Computed values

When AlInSb2 in P3m1, no. 156 (-1.2% biaxial strain in the (0001) plane) is calculated with GGA-PBE, the cell volume per atom is 32.6 A^3/atom.
We ran PET-OMAD-S (machine-learned potential) on In2PAs in Ima2, no. 46 and found that its E_f is -0.20 eV/atom.
When HgCdSSe in P3m1, no. 156 (-3% biaxial strain in the (0001) plane) is calculated with optB88-vdW (remark: without LO-TO splitting), the highest Γ-point phonon frequency is 252 cm⁻¹.
When Ni2Pt3Fe5 in P4/mmm, no. 123 is calculated with GGA-PBEsol, the unit-cell edge length a is 2.627 Å, the cell length c is 18.00 Å, the mass density is 13.13 g cm⁻³, the mean nearest-neighbour distance is 2.543 Å, the min. Fe–1NN distance is 2.486 Å and the longest center-to-vertex distance in the Fe coordination polyhedron is 2.655 Å.